| crystal | space group | theory | remark | result |
|---|---|---|---|---|
| Al2Au9Ca | I41/amd, tetragonal | DFT-r2SCAN | - | absorptive part of the interband relative permittivity at 0.5 eV 187; absorptive part of the interband relative permittivity at 0.75 eV 79; absorptive part of the interband relative permittivity at 1 eV 41; absorptive part of the interband relative permittivity at 1.25 eV 25; absorptive part of the interband relative permittivity at 1.5 eV 17; absorptive part of the interband relative permittivity at 2 eV 7.8 |
| AgBr4NaRb2 | Imma, orthorhombic | DFT-r2SCAN | - | r2SCAN band gap without spin-orbit coupling 3.18 eV |
| Co3Ga2V3 | R3m, rhombohedral | DFT-r2SCAN | - | V 3d PDOS per atom integrated over occupied states 3.9; centre of gravity of the occupied V 3d states with respect to the Fermi energy -2.27 eV; Co 3d PDOS per atom integrated over occupied states 7.8; centre of gravity of the occupied Co 3d states with respect to the Fermi energy -2.50 eV; Ga 4s PDOS per atom integrated over occupied states 1.2; centre of gravity of the occupied Ga 4s states with respect to the Fermi energy -7.98 eV |
| CoSb3(PO4)6 | P1 | r2SCAN+U shifted to the HSE06 gap | - | n(589 nm) at 36° from the b axis 1.69; refractive index at 62° from [001] at a wavelength of 589 nm 1.70; refractive index at 30° from [001] at a wavelength of 589 nm 1.73 |
| La2Ni3PdSi4 | P-4m2 | DFT-r2SCAN | - | bare Drude plasma energy 4.31 eV; minimum unscreened ħω_p over polarizations 3.02 eV; energy of the lowest plasmon mode 15.31 eV; solar energy absorption of an opaque layer 44 %; light transmittance τv of a 10 nm layer 32 %; hyperbolic bandwidth 0.00 eV |
| Hf3Pd2Ru | P4/mmm, tetragonal | DFT-r2SCAN | - | average QTAIM atomic volume of Hf 13.9 Å^3; average QTAIM atomic volume of Ru 21.2 Å^3; average QTAIM atomic volume of Pd 21.6 Å^3 |
| C5H4NI | Fdd2, orthorhombic | DFT-HSE06 | - | calculated Eg 4.61 eV |
| La6PtSn2 | P-62m, hexagonal | DFT-r2SCAN | metallic, and in good metals electrons carry most of the heat | ratio of bulk to shear moduli (K/G) 2.45; longitudinal speed of sound 3.22 km/s; transverse elastic wave velocity vt 1.65 km/s; Debye-averaged speed of sound 1.85 km/s; characteristic Debye temperature Θ 173 K; minimal lattice thermal conductivity (k_min) 0.36 W/mK |
| GaHfV | P4/nmm, tetragonal | DFT-r2SCAN | - | magnitude of the V spin magnetic moment with spin-orbit coupling 1.12 μB |
| C19H16ClNO3 | P21 | r2SCAN+rVV10 | - | convex hull distance ΔE_hull 310 meV atom⁻¹; cohesive energy of the solid 5.05 eV/atom; density ρ 1.44 g cm⁻³ |
| Bi2Ca2OSr2 | I4/mmm, tetragonal | r2SCAN shifted to the HSE06 gap with spin–orbit coupling | - | long-wavelength refractive index 2.93; electronic part of the relative permittivity (εel) 8.60; refractive index n (λ = 589 nm) 3.36; long-wavelength Δn 0.151; birefringence value (Δn) at λ = 589 nm 0.257; direct absorption onset at α = 1 μm⁻¹ 0.98 eV |
| LaZrTaN3 | P21/m | DFT-r2SCAN | - | calculated band-gap energy (incl. SOC) 0.00 eV |
| Ba11GaSb9 | Iba2 | r2SCAN+rVV10 | - | Ba 5p PDOS per atom integrated over occupied states 6.0; centre of gravity of the occupied Ba 5p states with respect to the top of the valence band -13.63 eV; Ga 4s PDOS per atom integrated over occupied states 1.3; centre of gravity of the occupied Ga 4s states with respect to the top of the valence band -6.22 eV; Ga 4p PDOS per atom integrated over occupied states 2.1; Sb 5s PDOS per atom integrated over occupied states 1.8 |
| F3InMg | Pm-3m, cubic | DFT-r2SCAN | - | C11 123 GPa; C12 55.8 GPa; C44 42.4 GPa |
| CoO4Pa | P4/nbm, tetragonal | r2SCAN+U shifted to the HSE06 gap | - | direct absorption onset at α = 1 μm⁻¹ 2.97 eV; calculated excess of the optical onset over the energy gap 0.11 eV; direct absorption onset at α = 10 μm⁻¹ 3.33 eV; direct absorption coefficient at 589 nm 0.00 per μm; photovoltaic efficiency limit of a 0.5 μm film from direct optical transitions 5.0 % |
| NbO6Sr2Y | Fm-3m, cubic | DFT-r2SCAN | - | first-neighbor distance r(Nb–O) 1.98 angstrom; first-neighbor distance r(Y–O) 2.19 angstrom; first-neighbor distance r(Sr–O) 2.95 angstrom |
| BiGaAlSe4 | P4/nnc | r2SCAN+rVV10 | - | energy separation between the two highest valence bands 0.00 eV |
| Rh7Y3Zn2 | R-3m, rhombohedral | DFT-r2SCAN | - | ratio of absorption cross-section to particle volume for a small sphere suspended in water at wavelengths of 400 to 700 nm 14 μm²/μm³; ratio of absorption cross-section to particle volume for a small sphere suspended in water at wavelengths of 700 to 1350 nm 3.3 μm²/μm³ |
| In7Ga4 | P-6m2 | DFT-r2SCAN | - | average QTAIM atomic volume of In 25.7 Å^3; average QTAIM atomic volume of Ga 21.3 Å^3 |
| YAg2Ga | P63/mmc | DFT-r2SCAN | - | V/N 20.3 A^3/atom |
| BaAuZn | Immm | DFT-r2SCAN | - | DOS at the Fermi level (SOC included) 0.54 per eV per atom |
| MgHfNiRh | F-43m | DFT-r2SCAN | - | mean Bader effective charge QB of Mg 1.58 e; mean Bader effective charge QB of Hf 1.55 e; mean Bader effective charge QB of Ni -1.15 e; mean Bader effective charge QB of Rh -1.98 e |
| F8InMg2Na | Cmmm, orthorhombic | DFT-r2SCAN | - | electron mass parallel to the b-axis 0.62 mₑ; effective electron mass in the a direction 0.66 mₑ; me*[001] 0.73 mₑ |
| In2KMg3 | Immm, orthorhombic | DFT-r2SCAN | - | plasma frequency 4.06 eV; RMS Fermi velocity 5.69 ×10⁵ m/s; electrical resistivity times electron MFP 18.8 ×10⁻¹⁶ Ω m²; ωp,min 2.93 eV; ωp,max 5.51 eV; resistivity–mean free path product along the best axis 11.9 ×10⁻¹⁶ Ω m² |